CuGaSeTe (space group R3m) | r2SCAN+D3(BJ) (remark: without LO-TO splitting) | highest Γ-point phonon frequency: 246 cm^-1
AuLi₈ (space group I4/mmm) | PET-MAD-S 1.6 (machine-learned potential) (remark: without LO-TO splitting) | highest Γ-point phonon frequency: 371 cm^-1